DFT results

We ran HSE06 on a F–Ba defect pair (F_i–Ba_Hf) in monoclinic HfO2 (ground-state structure at each charge state q) (remark: not checked against measurements) and found that its formation enthalpy change ΔHf of the defect (q = -3, EF = E_VBM) at -1.5% hydrostatic volumetric strain is 495 meV, its formation enthalpy change ΔHf of the defect (q = -3, EF = E_VBM) at +1.5% hydrostatic volumetric strain is -439 meV, its change in defect formation energy at +2% biaxial strain in the (001) plane for charge state -3, with the Fermi level at the VBM is -772 meV, its formation energy relative to the unstrained crystal at -1% strain under [100] uniaxial stress, charge -3, Fermi energy at the valence band edge is 202 meV and its formation energy relative to the unstrained crystal at +1% strain under [100] uniaxial stress, charge -3, Fermi energy at the valence band edge is -204 meV.

When a vacancy–Sn defect pair (V_Ga–Sn_Ga) in ZB GaAs (ground-state structure at each charge state q) is calculated with HSE06, the formation enthalpy change ΔHf of the defect (q = -2, EF = E_VBM) at -1.5% hydrostatic volumetric strain is -48 meV, the formation enthalpy change ΔHf of the defect (q = -2, EF = E_VBM) at +1.5% hydrostatic volumetric strain is 32 meV, the E_f(ε) − E_f(0) for charge state q = -2 with EF at the VBM, biaxial strain ε = -2% in the (001) plane, most favorable orientation is -274 meV, the E_f(ε) − E_f(0) for charge state q = -2 with EF at the VBM, biaxial strain ε = +2% in the (001) plane, most favorable orientation is -260 meV, the change in defect formation energy at -1% strain under uniaxial stress along [110] for charge state -2, most favorable orientation, Fermi level at the VBM is -143 meV and the change in defect formation energy at +1% strain under uniaxial stress along [110] for charge state -2, most favorable orientation, Fermi level at the VBM is -63 meV.